DFT results

We ran r²SCAN+rVV10 on an Al atom (bonded to 3 Cl, and to O of the surface) of intact adsorbed AlCl3 on clean (0001) surface of α-quartz SiO2, reconstructed into siloxane bridges (coverage 0.70 per nm²) and found that its length of the shortest aluminum–chlorine bond is 2.09 Å, its largest bonded Al–Cl distance is 2.10 Å, its bond length between adsorbate Al and surface O is 2.06 Å and its height along the surface normal, measured from the adsorbate-free slab's topmost heavy atom is 2.2 Å.